Calculated properties

crystal, symmetry, method, lowest Γ-point phonon frequency excluding acoustic modes (imaginary reported as negative) [cm⁻¹]
rhombohedral Ga2Al2B3Sb7, R3m, MACE-MPA-0 (machine-learned potential), 26.74
tetragonal SrY3Mg4, P4/mmm, HSE06, 55.28